Simulation summary

a vacancy of Sb in free-standing monolayer antimonene (buckled honeycomb)
functional: hybrid DFT (HSE06)
remark: such sites, shapes and spins missed their lab check
M_tot (spin only, q = +1): 0.0 Bohr magnetons
M_tot (spin only, q = 0): 1 Bohr magnetons

oxygen vacancy with incorporated nitrogen near the interface between amorphous SiO2 and the amorphous InGaZnO4 beneath it, 1.2 Å into the amorphous InGaZnO4 from interface 2
functional: hybrid DFT (HSE06)
remark: one site in one model
spin-only total magnetic moment of the supercell, charge state +2: 1 Bohr magnetons
d_min of the N atom (bond to O, q = +2): 1.333 angstrom
intrinsic atomic orbital charge, N atom, q = +2: -0.27 e
largest local magnetic moment by Hirshfeld analysis, on N, charge state +2: 0.67 Bohr magnetons